Calculated properties

When Zr₂Co₃Al (No. 194) is calculated with DFT-r2SCAN, the density of states at the Fermi level is 0.75 per eV per atom.
We ran r2SCAN+rVV10 on BaSr₃Ni₂ (No. 12) and found that its density of states at the Fermi level is 0.73 per eV per atom.
We ran DFT-r2SCAN on BaMgAg3 (P63/mmc) and found that its density of states at the Fermi level is 0.44 per eV per atom.
When RuPt4 (I4/m) is calculated with DFT-r2SCAN, the density of states at the Fermi level is 1.23 per eV per atom.
When La₂Pt₃Al₄Si (No. 115) is calculated with DFT-r2SCAN, the density of states at the Fermi level is 0.54 per eV per atom.
When La₃RhGa₃Si₂ (No. 189) is calculated with DFT-r2SCAN, the density of states at the Fermi level is 0.34 per eV per atom.
We ran DFT-r2SCAN on Y3Mg4Ag (P4/mmm) and found that its density of states at the Fermi level is 0.70 per eV per atom.
We ran DFT-r2SCAN on AcAg₂Ge₂ (No. 139) and found that its density of states at the Fermi level is 0.25 per eV per atom.
We ran r2SCAN+rVV10 on Mg₂In₅Bi₅ (No. 12) and found that its density of states at the Fermi level is 0.32 per eV per atom.
We ran DFT-r2SCAN on Ta₂Ru₃Ga (No. 123) and found that its density of states at the Fermi level is 0.60 per eV per atom.
We ran DFT-r2SCAN on Ta₃RuPt₂ (No. 51) and found that its density of states at the Fermi level is 0.85 per eV per atom.
We ran DFT-r2SCAN on Fe₅Al₂SiB₂ (No. 6) and found that its density of states at the Fermi level is 0.32 per eV per atom.